DFT results

According to PBE+rVV10L, NaW7 (P-4m2, tetragonal) (remark: doubtful: it includes the strain energy of another functional's geometry) has an enthalpy of mixing ΔH_mix with respect to pure Pm-3n sodium and Pm-3n tungsten of 565.8 meV atom⁻¹.